With r2SCAN meta-GGA, we obtain for PdRh3Mg4 (#139) a shear modulus G of 62.4 GPa, an elastic modulus (E) of 160 GPa, a lateral contraction ratio ν of 0.28, a density of 7.13 g cm⁻³, a bulk modulus B of 123 GPa and a Ranganathan–Ostoja-Starzewski anisotropy index of 0.27.

With r2SCAN+rVV10, we obtain for ScTl2CsI6 (#146) a closest Sc–I contact distance of 2.89 Å, a closest Tl–I contact distance of 3.38 Å and a closest Cs–I contact distance of 3.70 Å.